Computed values

CePm2PN5 (I4/mcm) was studied in HSE06 (remark: 4f levels left out), where its calculated band gap equals 1.03 eV.